Calculated properties

monoclinic AlMg [P2/m], Li dopant on a Mg site (Li_{Mg}) (13-fold site), doped with 16.7% lithium | WC | density of states within about 0.4 eV of the Fermi level: 0.404 states/eV per atom